Calculated properties

gaseous BiH3; PBE0-D3(BJ); d_Bi-H (central atom-ligand bond) 1.785 Å; IAO partial charge of the central Bi atom 0.28 e; QTAIM charge on the central Bi 0.84 e
gaseous BiH2, name: bismuth dihydride; ωB97X-D3(BJ); distance from central Bi to ligand H 1.779 Å; angle H-Bi-H 90 °